Simulation summary

cobalt at the Σ5 (310)[001] symmetric tilt grain boundary in fcc iridium, one solute per 0.94 nm² of boundary area; r2SCAN (remark: not checked against measurements); free surface segregation energy E_seg (bulk Ir substitutional reference, as-cleaved solute site, exothermic negative) 0.15 eV